Computed values

When the reaction Si-O + NH3 → Si-NH2 + H-O of one molecule with one Si-O bond in amorphous SiO₂ structure of typical density obtained via bond-switching moves (one site chosen for a low-lying TS, d(Si–O) = 1.63 Å, ∠Si–O–Si = 131°, 4 O on the attacked Si, 2 Si on the leaving O) is calculated with transition-state theory on r2SCAN+rVV10 (remark: not checked against measurements; the glass is a bond-switching model; may be several orders of magnitude too high; no tunnelling or back reaction), the log10(k/s⁻¹) at 25 °C, with the molecule already next to the bond is -4.2 and the decadic logarithm of the rate in s⁻¹, normalised per bond, with the dissolved molecules in equilibrium with 1 bar of gas at 25 °C is -4.6.